Calculated properties

Task: estimate the DFT-HSE06 result for HgCN2 (No. 14) (-1.5% (001) biaxial strain).
Answer: threshold energy for strong absorption (10 per micrometer) 4.079 eV, reflectance R at λ = 589 nm 14.10 %, refractive index n (λ = 589 nm) 2.203, k (589 nm) 0.000, refractive index n (λ = 193 nm) 2.117 and k (193 nm) 0.664

Task: estimate the r²SCANh result for chalcopyrite CuBSe2.
Answer: threshold energy for strong absorption (10 per micrometer) 3.285 eV, reflectance R at λ = 589 nm 26.04 %, refractive index n (λ = 589 nm) 3.084, k (589 nm) 0.000, refractive index n (λ = 193 nm) 2.724 and k (193 nm) 1.268

Q: What does DD-r²SCANH give for CS2 (No. 64)?
A: The threshold energy for strong absorption (10 per micrometer) is 5.883 eV, the reflectance R at λ = 589 nm is 10.27 %, the refractive index n (λ = 589 nm) is 1.943, the k (589 nm) is 0.000, the refractive index n (λ = 193 nm) is 3.303 and the k (193 nm) is 2.015.

Task: estimate the r²SCANh result for K2NiF4-type Ba2SnO4.
Answer: threshold energy for strong absorption (10 per micrometer) 5.147 eV, reflectance R at λ = 589 nm 10.55 %, refractive index n (λ = 589 nm) 1.962, k (589 nm) 0.000, refractive index n (λ = 193 nm) 2.417 and k (193 nm) 0.432

Task: estimate the DFT-r2SCAN result for Ti4Co3IrAs4 (P-43m).
Answer: threshold energy for strong absorption (10 per micrometer) 2.076 eV, reflectance R at λ = 589 nm 52.97 %, refractive index n (λ = 589 nm) 6.295, refractive index n (λ = 193 nm) 1.948 and k (193 nm) 2.400

Q: What does DD-r²SCANH give for KP3O8 (No. 12)?
A: The threshold energy for strong absorption (10 per micrometer) is 10.70 eV, the reflectance R at λ = 589 nm is 4.080 %, the refractive index n (λ = 589 nm) is 1.506, the k (589 nm) is 0.000, the refractive index n (λ = 193 nm) is 1.567 and the k (193 nm) is 0.000.

Task: estimate the DD-r²SCANH result for SrO (strontium oxide) (No. 194).
Answer: threshold energy for strong absorption (10 per micrometer) 5.879 eV, reflectance R at λ = 589 nm 8.467 %, refractive index n (λ = 589 nm) 1.821, k (589 nm) 0.000, refractive index n (λ = 193 nm) 2.170 and k (193 nm) 0.238
In experiments on SrO (Fm-3m), the refractive index is 1.87 (average index).

Q: What does DD-RSH-CAM give for AsF3 (No. 40)?
A: The threshold energy for strong absorption (10 per micrometer) is 10.10 eV, the reflectance R at λ = 589 nm is 3.255 %, the refractive index n (λ = 589 nm) is 1.440, the k (589 nm) is 0.000, the refractive index n (λ = 193 nm) is 1.531 and the k (193 nm) is 0.000.